Calculated properties

| Compound | System | Method | Remark | Result |
|---|---|---|---|---|
| Sn_i in amorphous Ti37Al27C36 | relaxed from the largest voids, mean over sites | RPBE on r2SCAN geometries | the same calculation in r2SCAN missed its lab check; a learned potential made the glass; other atoms move most in some hops; an estimate, as the glass settled further at some sites; some hops don't start from their lowest state; single hops understate the barrier to diffusion | transition-state solution energy for the easiest hop, relative to bulk tin 2.59 eV |
| Sc-doped polar orthorhombic HfO2 (Pca2₁) with Sc on 12.5% of cation sites and charge-compensating vacancies on 3.12% of O sites | clamped to the polar phase's (001) plane at -2% biaxial strain, in its own lowest orientation, one quasi-random Hf28Sc4O62 cell | LDA | not checked against measurements | computed E_gap (counting any defect levels) 3.79 eV |